{"compound": "monoclinic AgO", "system": "under biaxial strain of +0.8% in the (001) plane", "method": "PBE", "longest Ag–neighbour distance in the first coordination sphere [angstrom]": 2.131, "strain component in the direction normal to (001) [%]": -0.735}
{"compound": "MnTi₃O₄F₆", "space_group": "Fm3̄m", "method": "PBE+U", "magnetic moment per atom [μB/atom]": 0.0}
{"compound": "MnSe", "space_group": "R-3m", "method": "LAK", "largest local magnetic moment (spin contribution) [μB]": 4.395}
{"compound": "Cd₅HgTe₆", "space_group": "C2/m", "system": "under 2 GPa", "method": "LAK", "remark": "doubtful", "average DOS within approximately ±0.4 eV of the Fermi level [states/eV per atom]": 0.167}
{"compound": "Ca₂PdHgO₄", "space_group": "P4/mmm", "method": "LDA", "remark": "doubtful", "average DOS within approximately ±0.2 eV of the Fermi level [states/eV per atom]": 0.179}
{"compound": "TaWN₂", "space_group": "P3m1", "system": "under biaxial strain of +4.5% in the (0001) plane", "method": "PBE", "cell volume per atom [Å³/atom]": 13}
{"compound": "Li₄InH₄", "space_group": "I4/m", "method": "PBEsol", "heat of formation [eV atom⁻¹]": -0.2}
{"compound": "AlAg", "space_group": "C2/m", "system": "+1% equibiaxial strain in (100), other strain components zero", "method": "EAM (force field)", "energy difference ΔE with respect to the unstrained lattice [meV atom⁻¹]": 2.359, "average in-plane normal stress (+ tensile, − compressive) [GPa]": 2.147}